Simulation summary

[r2SCAN] CaYNi₄Si₄ (space group P4/mmm): net magnetization = 0.00 μB/atom
[r2SCAN] MoFeP₂ (space group P6₃/mmc), nonmagnetic calculation: volume = 13.0 A^3/atom
[r²SCAN+rVV10] K2CaZrSe4 (space group C2/m): formation energy per atom = -1.78 eV atom⁻¹
[r²SCAN+U] γII-lithium iron silicate: ρ = 3.21 g/cc, formation energy with respect to competing phases = 6 meV atom⁻¹
[r²SCAN+rVV10] double perovskite K₂LiScF₆: volume = 13.1 A^3/atom
[HSE06] stannum indium sulfide (In₄SnS₈) (space group R3m): net magnetization = 0.00 μB/atom
[r2SCAN] K₂TlYO₄ (space group P2/m): volume = 15.9 A^3/atom
[r²SCAN+U] KNiCrF6 (space group Imma): largest local moment = 2.39 μ_B, net magnetization = 0.09 T, energy advantage of parallel spin alignment over the best alternative arrangement = -7 meV per magnetic atom
[r2SCAN] GdAu₅Cd (space group I4̄m2): volume = 19.8 A^3/atom
[r2SCAN] Ca₃La₃CoBi₂ (space group P6̄2m): formation energy per atom = -0.54 eV atom⁻¹
[r2SCAN] Sr2Sb2O2S3 (space group C2/m): volume = 22.0 A^3/atom
[r2SCAN] SrCa₃Si₂O₈ (space group P3̄m1): computed electronic band gap = 3.86 eV